According to r2SCAN+rVV10, Zn₂MnTe₃ (P3m1, No. 156) has a formation energy of -0.53 eV/atom.